Simulation summary

HSE06 on r2SCAN geometries gives a Zn atom (bonded to 4 O; 3.93 Å from the defect) at an O vacancy (charge 0; the missing O was bonded to 2 In and 2 Zn; nearest metals Zn at 1.6 Å, Zn at 1.8 Å, In at 1.8 Å, In at 2.5 Å and Zn at 3.7 Å) in amorphous multicomponent oxide with In, Ga and Zn cations in a mole ratio of 3:1:1 (remark: such values missed their lab check; a learned potential made the glass) a ⁶⁷Zn quadrupolar coupling constant C_Q of 18.9 MHz.
G0W0@ωB97X-D3(BJ)//ωB97X-D3(BJ) gives gaseous Ir(acac)(C4H6) (name: (acetylacetonato)(butadiene)iridium) (remark: not checked against measurements) an ionization energy of occupied level 25, counted from the highest, degenerate levels grouped of 23.9 eV, an ionization energy of occupied level 26, counted from the highest, degenerate levels grouped of 24.6 eV, an ionization energy of occupied level 27, counted from the highest, degenerate levels grouped of 25.7 eV and an ionization energy of occupied level 28, counted from the highest, degenerate levels grouped of 31.4 eV.
optB88-vdW//rev-vdW-DF2 gives the elementary step cyclo[C(O)CCH2CHCHCHCHCH]* → cyclo[C(O)CCH2CHCHCCHCH]* + H* on the Rh(100) surface (remark: not checked against measurements) a ΔE_rxn (species adsorbed separately) of -0.17 eV.
r2SCAN on PBEsol geometries gives Mo36Si24C40 as a non-crystalline solid (prepared by the melt-quenching technique) (remark: some light atoms bonded to each other; a learned potential made the glass) a density of states at the Fermi energy N(EF) of 0.37 states/(eV atom).